Simulation summary

Q: What does PBE+D3(BJ) give for a sheet of WMoS2Se2 (Pm) (1 layer)?
A: The hole mass (harmonic mean over directions) is 0.527 m_e.

Q: What does DFT-PBEsol give for ordered ZnSn0.5Si0.5O3 (R3)?
A: The hole mass (harmonic mean over directions) is 2.148 m_e.

Q: What does vdW-DF-C09 give for ordered YAl1.5In0.5N3 (C2/m)?
A: The hole mass (harmonic mean over directions) is 0.470 m_e.

Task: estimate the DFT-PBE result for ordered Sc2Hf0.5Zr0.5O5 (Amm2).
Answer: hole mass (harmonic mean over directions) 1.603 m_e

Task: estimate the DFT-PBE result for ordered Sr0.25Ca0.75O (R-3m).
Answer: hole mass (harmonic mean over directions) 0.827 m_e

Q: What does GLLB-SC give for a freestanding sheet of BAs (P3m1) (N = 2 layers) (remark: doubtful)?
A: The hole mass (harmonic mean over directions) is 0.337 m_e.

Q: What does r2SCAN+rVV10 give for ordered InTe0.25S0.25Se0.5 (Cm)?
A: The hole mass (harmonic mean over directions) is 0.179 m_e.

Q: What does DFT-PBEsol give for ordered Sn0.25Ge0.25Si0.5O2 (Immm)?
A: The hole mass (harmonic mean over directions) is 1.311 m_e, the shear modulus (Hill average) is 140.4 GPa, the Young's modulus (Hill average) is 354.2 GPa, the highest zone-centre vibration of the computed cell is 878.1 cm⁻¹, the energy of mixing from GeSiO4 and SnSiO4 in the Cmmm structure is 22.41 meV/atom and the transverse speed of sound in a polycrystal is 5.015 km/s.

Q: What does rev-vdW-DF2 give for W2MoS4Se2 (Cm)?
A: The hole mass (harmonic mean over directions) is 0.796 m_e.

Q: What does TPSS give for InBGa4Al6Sb12 (Cm)?
A: The hole mass (harmonic mean over directions) is 0.132 m_e.

Q: What does r2SCAN+D3(BJ) give for InGa5Se6 (Cm)?
A: The hole mass (harmonic mean over directions) is 0.297 m_e.

Task: estimate the GLLB-SC result for SnSi2Ge3 (I-4m2).
Answer: hole mass (harmonic mean over directions) 0.104 m_e

Task: estimate the rev-vdW-DF2 result for a sheet of AlCl3 (C2/m) (1 layer) (remark: doubtful).
Answer: hole mass (harmonic mean over directions) 1.970 m_e

Q: What does rev-vdW-DF2 give for a freestanding sheet of ordered W0.5Mo0.5Se2 (C2/m) (1L)?
A: The hole mass (harmonic mean over directions) is 0.552 m_e.

Task: estimate the DFT (LDA) result for BiSb3S3Te3 (Cm).
Answer: hole mass (harmonic mean over directions) 0.287 m_e

Task: estimate the DFT-r2SCAN result for SiSbAsO7 (P6_3).
Answer: hole mass (harmonic mean over directions) 2.772 m_e